Simulation summary

formula & case & functional & remark & result \\
\hline
a-SiO$_{2}$ (4.1 OH/nm²) & reaction O-H* + Zr(NMe2)4 → O-Zr(NMe2)3* + HNMe2 (Zr(NMe2)4 = tetrakis(dimethylamido)zirconium) at a full inhibitor layer of (dimethylamino)trimethylsilane (bound by SiMe3(NMe2) + H* → SiC3H9* + C2H7N; 2.8 per nm²), at a gas pressure of 10 Pa, in a 1.45 nm² simulation cell & transition-state theory on HSE06-D3(BJ)//r²SCAN+rVV10 & not checked against measurements; one patch of a glass that a learned potential made; the slab has a lower form; with estimated vibrations & log10 of the net rate per site in s⁻¹, ignoring competing reactions (150 °C) -17.8; log10 of the net rate per site in s⁻¹, ignoring competing reactions (250 °C) -15.6; log10 of the net rate per site in s⁻¹, ignoring competing reactions (350 °C) -14.1 \\
clean Co(0001) & reaction Hf(NMe2)4 → Hf(NMe2)3* + NMe2* (Hf(NMe2)4 = tetrakis(dimethylamido)hafnium) at a full inhibitor layer of butanethiol (bound by BuSH → C4H9S* + ½ H2; 6.1 per nm²), less one molecule per cell,, at a gas pressure of 10 Pa, in a 1.47 nm² simulation cell & transition-state theory on rev-vdW-DF2//r²SCAN+rVV10 & not checked against measurements; a structure isn't fully relaxed; a surface atom is drawn up, over an unknown barrier; from a constrained structure, not a true saddle; the final products' energy is unknown; with estimated vibrations & log10 of the net rate per site in s⁻¹, ignoring competing reactions (150 °C) -60.8; log10 of the net rate per site in s⁻¹, ignoring competing reactions (250 °C) -50.2; log10 of the net rate per site in s⁻¹, ignoring competing reactions (350 °C) -43.0 \\
β-Si$_{3}$N$_{4}$(0001) slab carrying 6.0 OH and 6.0 NH surface groups per nm² & reaction O-H* + MoCp2H2 → O-MoH(C5H5)2* + H2 (MoCp2H2 = bis(cyclopentadienyl)dihydridomolybdenum), at a gas pressure of 10 Pa, in a 1.50 nm² simulation cell & transition-state theory on optB88-vdW//r²SCAN+rVV10 & r2SCAN+rVV10 missed its lab check on sticking probabilities; the slab has a lower form; with estimated vibrations & log10 of the net rate per site in s⁻¹, ignoring competing reactions (150 °C) -7.0; log10 of the net rate per site in s⁻¹, ignoring competing reactions (250 °C) -5.7; log10 of the net rate per site in s⁻¹, ignoring competing reactions (350 °C) -4.8; log10 of the net rate per site in s⁻¹, ignoring competing reactions (450 °C) -4.1 \\
a-HfO$_{2}$ (6.7 OH/nm²) & reaction OH* + BuNH2 → C4H10N* + H2O (BuNH2 = butylamine), at a gas pressure of 10 Pa, in a 1.19 nm² simulation cell & transition-state theory on HSE06-D3(BJ)//r²SCAN+rVV10 & r2SCAN+rVV10 missed its lab check on sticking probabilities; one patch of a glass that a learned potential made & log10 of the net rate per site in s⁻¹, ignoring competing reactions (150 °C) -4.6; log10 of the net rate per site in s⁻¹, ignoring competing reactions (250 °C) -0.7; log10 of the net rate per site in s⁻¹, ignoring competing reactions (350 °C) 0.2; log10 of the net rate per site in s⁻¹, ignoring competing reactions (450 °C) 0.4 \\
clean TiN(100) & reaction Ru(tmm)(CO)3 → Ru(tmm)(CO)2* + CO* (Ru(tmm)(CO)3 = tricarbonyl(trimethylenemethane)ruthenium) at a full inhibitor layer of acetic acid (bound by AcOH → C2H3O2* + ½ H2; 5.6 per nm²), less one molecule per cell,, at a gas pressure of 10 Pa, in a 1.78 nm² simulation cell & transition-state theory on rev-vdW-DF2//r²SCAN+rVV10 & not checked against measurements; no saddle was found; the product can fall back, so it assumes a further step that takes 1 s; the products lie above the transition state; with estimated vibrations & log10 of the net rate per site in s⁻¹, ignoring competing reactions (150 °C) -15.2; log10 of the net rate per site in s⁻¹, ignoring competing reactions (250 °C) -14.9; log10 of the net rate per site in s⁻¹, ignoring competing reactions (350 °C) -14.7 \\
amorphous Ta2O5 with 4.7 OH per nm² & reaction OH* + Hacac → acac* + H2O (Hacac = acetylacetone (enol)), 1.27 nm² cell, gas at 10 Pa & transition-state theory on optB88-vdW//r²SCAN+rVV10 & r2SCAN+rVV10 missed its lab check on sticking probabilities; one patch of a glass that a learned potential made; the slab has a lower form & log10 of the net rate per site in s⁻¹, ignoring competing reactions (150 °C) 4.4; log10 of the net rate per site in s⁻¹, ignoring competing reactions (250 °C) 4.4; log10 of the net rate per site in s⁻¹, ignoring competing reactions (350 °C) 4.3; log10 of the net rate per site in s⁻¹, ignoring competing reactions (450 °C) 4.3 \\
2×1-reconstructed Si(100) with both atoms of each dimer terminated by one H apiece & reaction Si-H* + AcOH → Si-OAc* + H2 (AcOH = acetic acid), at a gas pressure of 10 Pa, in a 1.18 nm² simulation cell & transition-state theory on HSE06-D3(BJ)//r²SCAN+rVV10 & r2SCAN+rVV10 missed its lab check on sticking probabilities & log10 of the net rate per site in s⁻¹, ignoring competing reactions (150 °C) -9.1; log10 of the net rate per site in s⁻¹, ignoring competing reactions (250 °C) -7.3; log10 of the net rate per site in s⁻¹, ignoring competing reactions (350 °C) -6.1; log10 of the net rate per site in s⁻¹, ignoring competing reactions (450 °C) -5.2 \\
clean Ru(0001) & reaction HfCp(NMe2)3 → C11H22HfN3* + H* (by C-H scission; HfCp(NMe2)3 = (cyclopentadienyl)tris(dimethylamido)hafnium) at a full inhibitor layer of butylamine (bound by BuNH2 → C4H10N* + ½ H2; 2.5 per nm²), less one molecule per cell,, at a gas pressure of 10 Pa, in a 1.57 nm² simulation cell & transition-state theory on rev-vdW-DF2//r²SCAN+rVV10 & not checked against measurements; an unconfirmed saddle; assumes that the H is carried off; with estimated vibrations & log10 of the net rate per site in s⁻¹, ignoring competing reactions (150 °C) 3.9; log10 of the net rate per site in s⁻¹, ignoring competing reactions (250 °C) 3.5; log10 of the net rate per site in s⁻¹, ignoring competing reactions (350 °C) 2.0 \\
clean W(110) & reaction imidazole → C3H3N2* + H* (by C-H scission), at a gas pressure of 10 Pa, in a 1.13 nm² simulation cell & transition-state theory on optB88-vdW//r²SCAN+rVV10 & r2SCAN+rVV10 missed its lab check on sticking probabilities; a lower path may exist; assumes that the H is carried off & log10 of the net rate per site in s⁻¹, ignoring competing reactions (150 °C) 1.5; log10 of the net rate per site in s⁻¹, ignoring competing reactions (250 °C) 3.7; log10 of the net rate per site in s⁻¹, ignoring competing reactions (350 °C) 4.4; log10 of the net rate per site in s⁻¹, ignoring competing reactions (450 °C) 4.4 \\
a-Al$_{2}$O$_{3}$ (7.2 OH/nm²) & reaction HCOOH → CHO2* + H*, at a gas pressure of 10 Pa, in a 1.11 nm² simulation cell & transition-state theory on rev-vdW-DF2//r²SCAN+rVV10 & this method missed its lab check on sticking probabilities; includes a surface proton's move; no saddle was found; one patch of a glass that a learned potential made; the product can fall back, so it assumes a further step that takes 1 s; the slab has a lower form & log10 of the net rate per site in s⁻¹, ignoring competing reactions (150 °C) 1.3; log10 of the net rate per site in s⁻¹, ignoring competing reactions (250 °C) -1.6; log10 of the net rate per site in s⁻¹, ignoring competing reactions (350 °C) -3.5; log10 of the net rate per site in s⁻¹, ignoring competing reactions (450 °C) -4.9 \\
clean Cu(111) & reaction iPrOH → OiPr* + H* (by O-H scission; iPrOH = isopropanol), at a gas pressure of 10 Pa, in a 0.88 nm² simulation cell & transition-state theory on r²SCAN+rVV10 & this method missed its lab check on sticking probabilities; assumes that the H is carried off & log10 of the net rate per site in s⁻¹, ignoring competing reactions (150 °C) -1.8; log10 of the net rate per site in s⁻¹, ignoring competing reactions (250 °C) -1.4; log10 of the net rate per site in s⁻¹, ignoring competing reactions (350 °C) -1.0; log10 of the net rate per site in s⁻¹, ignoring competing reactions (450 °C) -0.7 \\
amorphous WO3 with 4.1 OH per nm² (a model of tungsten's native oxide) & reaction O-H* + MoF6 → O-MoF5* + HF, 1.46 nm² cell, gas at 10 Pa & transition-state theory on r²SCAN+rVV10 & this method missed its lab check on sticking probabilities; an upper limit; one patch of a glass that a learned potential made; with estimated vibrations & log10 of the net rate per site in s⁻¹, ignoring competing reactions (150 °C) -4.5; log10 of the net rate per site in s⁻¹, ignoring competing reactions (250 °C) -3.7; log10 of the net rate per site in s⁻¹, ignoring competing reactions (350 °C) -3.2; log10 of the net rate per site in s⁻¹, ignoring competing reactions (450 °C) -2.8 \\
amorphous TiO2 with 4.1 OH per nm² & reaction O-H* + Ru(tmm)(CO)3 → O-Ru(CO)3(tmm·H)* (Ru(tmm)(CO)3 = tricarbonyl(trimethylenemethane)ruthenium) at a full inhibitor layer of ethanol (bound by EtOH + OH* → C2H5O* + H2O; 4.1 per nm²), less one molecule per cell,, 1.46 nm² cell, gas at 10 Pa & transition-state theory on r²SCAN+rVV10 & not checked against measurements; one patch of a glass that a learned potential made; the product can fall back, so it assumes a further step that takes 1 s; with estimated vibrations & log10 of the net rate per site in s⁻¹, ignoring competing reactions (150 °C) -10.5; log10 of the net rate per site in s⁻¹, ignoring competing reactions (250 °C) -10.9; log10 of the net rate per site in s⁻¹, ignoring competing reactions (350 °C) -11.4 \\
clean Mo(110) & reaction MoCl5 → MoCl4* + Cl* at a full inhibitor layer of p-toluidine (bound by toluidine → C7H8N* + ½ H2; 2.0 per nm²), at a gas pressure of 10 Pa, in a 1.54 nm² simulation cell & transition-state theory on rev-vdW-DF2//r²SCAN+rVV10 & not checked against measurements; no saddle was found; the adsorbed precursor is ionized, so this holds only at about one per cell; the inhibitors move aside, over an unknown barrier; the product can fall back, so it assumes a further step that takes 1 s; the products lie above the transition state; with estimated vibrations & log10 of the net rate per site in s⁻¹, ignoring competing reactions (250 °C) -3.3; log10 of the net rate per site in s⁻¹, ignoring competing reactions (400 °C) -2.9; log10 of the net rate per site in s⁻¹, ignoring competing reactions (550 °C) -2.6 \\
amorphous MoO3 with 4.1 OH per nm² (a model of molybdenum's native oxide) & reaction O-H* + Hf(NMe2)4 → O-Hf(NMe2)3* + HNMe2 (Hf(NMe2)4 = tetrakis(dimethylamido)hafnium) at a full inhibitor layer of ethanol (bound by EtOH + OH* → C2H5O* + H2O; 3.4 per nm²), 1.46 nm² cell, gas at 10 Pa & transition-state theory on optB88-vdW//r²SCAN+rVV10 & not checked against measurements; a structure isn't fully relaxed; from a constrained structure, not a true saddle; its electronic state is in doubt; may be too low, as electrons probably enter the slab's coarsely sampled conduction band; one patch of a glass that a learned potential made; with estimated vibrations & log10 of the net rate per site in s⁻¹, ignoring competing reactions (150 °C) 4.1; log10 of the net rate per site in s⁻¹, ignoring competing reactions (250 °C) 4.1; log10 of the net rate per site in s⁻¹, ignoring competing reactions (350 °C) 4.0 \\